{"formula": "pristine RuAl (110) facet", "case": "surface Ru atom (bonded to H, 6 Al and 4 Ru; level with the adsorbate-free surface's top heavy atom) beside reacted SiH2I2 (split into SiH (on Ru), H (on Ru), I (on Ru) and I (on Al and Ru)), coverage 1.00 per nm²", "xc": "r²SCAN+rVV10", "remark": "other products may be lower", "Ru–H bond length [Å]": 1.85, "shortest Ru–Al bond length [Å]": 2.55, "d_max(Ru–Al) [Å]": 2.61, "d_min(Ru–Ru) [Å]": 2.93, "largest bonded Ru–Ru distance [Å]": 3.01}
{"formula": "Ru(0001) surface with a monolayer of hydrogen adsorbed at fcc hollow sites", "case": "surface Ru atom (bonded to 2 H and 9 Ru; level with the adsorbate-free surface's top heavy atom; one of 3 alike) beside reacted HfCp(NMe2)3 (turned into C11H24HfN3 (with H from the slab, with no bond to the surface)), coverage 0.99 per nm²", "xc": "r²SCAN+rVV10", "remark": "other products may be lower", "Ru–H bond length [Å]": 1.88, "d_min(Ru–Ru) [Å]": 2.59, "largest bonded Ru–Ru distance [Å]": 2.73}